Calculated properties

r²SCAN+rVV10 gives a substrate-free HfO2 film with a thickness of 5 cation layers, cut parallel to the (111) plane of the polar Pca21 crystal (polar along c, each face carrying 2 H2O per 45 Å² cell, with 1 H⁺ fewer on the positive face and 1 more on the negative face) (remark: not checked against measurements) a surface stress along the cell's 7.11 Å edge (positive if tensile) of 3.13 N/m, a surface stress perpendicular to the cell's 7.11 Å edge (positive if tensile) of 2.39 N/m and a magnitude of the shear surface stress along the cell's 7.11 Å edge of 0.45 N/m.